We ran r2SCANh on In2Ga2Al3As7 (space group R3m) and found that its computed energy band gap is 1.27 eV.
When ZnCrF6 (space group R-3) is calculated with B1WC, the computed energy band gap is 2.38 eV.
When Na2CdCl4 (space group Cmmm) (same cell size and shape as Na2CdBr4) is calculated with DFT-r2SCAN, the computed energy band gap is 4.36 eV.
When SrSb2Sc2O7 (space group R32) is calculated with DFT-r2SCAN, the computed energy band gap is 3.78 eV.